Simulation summary

one Pb atom on free-standing monolayer h-BN with a six-atom hole (one ring) whose 6 rim atoms each carry one H, at the saddle point for penetration through the sheet; r2SCAN+rVV10; r_min(Pb–B): 2.70 angstrom; energy required to deform the sheet: 1.47 eV